DFT results

LiGe3SbTe5 (R3m) by r2SCAN shifted to the HSE06 gap + SOC -> index of refraction at 589 nm for light polarized perpendicular to the c-axis 4.98, n (E ∥ c, λ = 589 nm) 6.84
monoclinic LaMgPtAl (C2/m, no. 12) by r²SCAN -> elastic constant C11 88.0 GPa, elastic constant C12 59.2 GPa, elastic constant C13 40.7 GPa, elastic constant C22 125 GPa, elastic constant C23 67.1 GPa, elastic constant C33 101 GPa
cubic Fr2KAmCl6 (Fm-3m, no. 225) by r2SCAN+rVV10 -> electric field gradient V_zz at Fr -0.84 ×10²¹ V/m², EFG asymmetry parameter η at the Fr site 0.00, electric field gradient V_zz at K 0.13 ×10²¹ V/m², EFG asymmetry parameter η at the K site 0.00, modulus of the potassium nuclear quadrupole coupling e²Qq/h 0.189 MHz, highest K NQR frequency 0.095 MHz
Sc3Cu4Si2 (P-62m) by r²SCAN -> L* 77, CIELAB a* 0.00, b* coordinate in CIELAB colour space 0.00, CIELAB chroma C* 0.00